Calculated properties

Compound; Symmetry; Method; Remark; Atomic volume [Å^3/atom]
Ba2Al; C2/m; PET-MAD-S 1.6 (machine-learned potential); -; 48.5
RuRh3; I4/mmm; PET-OMAD-S (machine-learned potential); -; 13.4
GaB4As2P2Sb; P1; PBEsol; -; 15.0
Pd5PtB4; C2; PBEsol; -; 11.8
HfTe; P4/nmm; rev-vdW-DF2; -; 25.3
Y2GaTe; R-3m; PET-OMAD-S (machine-learned potential); -; 26.4
GdSc3Cu16Ga4; P-43m; PBEsol; -; 13.7
In4Sn5; C2/m; PET-MAD-S 1.6 (machine-learned potential); doubtful: it relaxed to a cell whose proportions differ from the given one's by over 8%; 26.7
K2MgGeSe4; I-42m; HSE06; -; 27.5
Cu4InSb; F-43m; PET-MAD-S 1.6 (machine-learned potential); -; 15.2
NaBeP; P4/nmm; HSE06; -; 15.7
Sr8Te5Se; C2/m; PET-OMAD-S (machine-learned potential); -; 38.8
Ti2CuAl3; P63/mmc; EAM (force field); doubtful: it relaxed to a cell whose proportions differ from the given one's by over 8%; 16.1
NbWNi2Ge2; Pmn21; HSE06; -; 13.7
Ti2Cu3Al; P63/mmc; PBEsol; -; 13.7
MgYLuNi9; R3m; SevenNet-0 (machine-learned potential); -; 13.7
InAl5; P4/mmm; GAM; -; 16.9
YbPdPb; P-62m; PBEsol; -; 22.1
Pd8ZnIn2; C2/m; r2SCAN; -; 15.6
HfTiS2Se2; Pm; rev-vdW-DF2; -; 21.9
Sb2Te5; C2/m; LDA; -; 32.3
Cs2SrMgBi2; P-4m2; PET-MAD-S 1.6 (machine-learned potential); -; 44.7
VPdS2; P-6m2; r2SCAN; -; 15.9
Sr2NiPdSe4; C2/m; SevenNet-0 (machine-learned potential); -; 25.9